crystal & symmetry & system & theory & result \\
\hline
Cu$_{26}$Na$_3$ & P2$_1$/m & - & r2SCAN+rVV10 & computed electronic band gap 0.00 eV \\
Li7Cd5GaGe3O16 & P1 & - & r2SCAN & compression modulus 83 GPa \\
F$_7$HfRh & P2$_1$/c & - & r2SCAN & magnetic moment 0.00 Bohr magnetons per atom \\
GaAl7Sb8 & P3m1 & - & r2SCAN & ΔE$_f$ -0.26 eV per atom \\
Sr3V5O12 & Ia-3d & - & r2SCAN+U & computed min. direct gap 0.42 eV \\
Hf$_2$O$_6$Ti & P4$_2$/mnm & - & r2SCANh & cell volume per atom 11.7 Å^3/atom \\
Sc17SnSe18S18 & P1 & - & r2SCAN & cell volume per atom 21.7 Å^3/atom \\
Mo2AuN & R-3m & (0001) surface & the study of adsorption in HSE06+D4 (starting from r2SCAN's structures) & H adsorption energy (HSE06+D4) 0.24 eV \\
Heusler AlCu$_2$Hf & Fm$\bar{3}$m & (111) surface & r2SCAN & surface formation energy 2.03 J m⁻² \\
Li$_9$MoN$_5$ & I$\bar{4}$ & $\mathrm{H_{i}}$ defect & the study of a defect in DD-RSH-CAM (with r2SCAN's lattice and size correction) & depth of the hydrogen interstitial donor level below the conduction band edge, from DD-RSH-CAM 1.01 eV; DD-RSH-CAM acceptor ionisation energy of the defect, measured from the valence band edge 3.36 eV; distance of the deepest charge transition level from the closer band edge, calculated with DD-RSH-CAM 1.01 eV; formation energy of interstitial H⁺ with the Fermi level at the valence band maximum (DD-RSH-CAM, H$_2$ gas reference) -2.37 eV \\
In$_2$NaRbTe$_4$ & P4/mcc & - & r2SCAN+rVV10 & density 5.30 g/cm^3; ΔE vs. competing phases 3 meV atom⁻¹; crystal binding energy relative to isolated atoms 2.97 eV per atom \\
MgTiPt2 & Fm-3m & - & r2SCAN & ΔE$_f$ -0.92 eV per atom \\
O$_6$SnSr$_2$Zr & P2$_1$/c & - & HSE06 & computed electronic band gap 5.93 eV \\
RbPb2BiSe4 & R3m & neutral Pb vacancy & r2SCAN+rVV10 & M$_{tot}$(with vacancy) − M$_{tot}$(pristine) 0.00 μB \\
As$_2$FeMn & C2/m & - & r2SCAN & site magnetic moment (max.) 3.64 μB; magnetisation μ$_{0M}$ 1.06 T; magnitude of the spin polarization at the Fermi level 27 %; magnetic energy difference ΔE = E$_{other}$ − E$_{FM}$ (lowest-energy other order) 9 meV per magnetic atom \\
Bi$_4$NiRh & P2/m & (10$\bar{1}$) surface, non-spin-polarized & r2SCAN+rVV10 & surface formation energy 0.95 J m⁻² \\